rev-vdW-DF2 gives the reaction H2* + O* → OH* + H* on Ru(10-15) a H-H distance in the transition state (breaking bond) of 1.05 Å, a H-O distance in the transition state (forming bond) of 1.34 Å, a magnitude of the transition state's imaginary frequency (rigid slab) of 1374 cm-1, a net Bader charge on the adsorbate in the transition state of -0.80 e and a zero-point correction to the forward barrier of -0.02 eV. rev-vdW-DF2 gives the H2* + Cl* → HCl* + H* step on the Si-terminated (112) facet of tetragonal WSi2 a H-H distance in the transition state (breaking bond) of 1.01 Å, a H-Cl distance in the transition state (forming bond) of 1.60 Å, a magnitude of the transition state's imaginary frequency (rigid slab) of 608 cm-1, a net Bader charge on the adsorbate in the transition state of -0.62 e and a zero-point correction to the forward barrier of 0.00 eV. rev-vdW-DF2 predicts that the reaction H2* + O* → OH* + H* on Mo(110) precovered with 8.0 O per nm² (1.12 nm² cell) (remark: the layer rearranges into a higher form than its reference, and a lower one may exist) has a H-H distance in the transition state (breaking bond) of 1.12 Å, a H-O distance in the transition state (forming bond) of 1.22 Å, a magnitude of the transition state's imaginary frequency (rigid slab) of 1393 cm-1, a net Bader charge on the adsorbate in the transition state of -0.99 e and a zero-point correction to the forward barrier of 0.02 eV. rev-vdW-DF2 predicts that the reaction H2* + Cl* → HCl* + H* on Si-terminated C49-TiSi2(021) (axes a < c < b) has a H-H distance in the transition state (breaking bond) of 0.86 Å, a H-Cl distance in the transition state (forming bond) of 1.77 Å, a magnitude of the transition state's imaginary frequency (rigid slab) of 377 cm-1, a net Bader charge on the adsorbate in the transition state of -0.67 e and a zero-point correction to the forward barrier of 0.03 eV.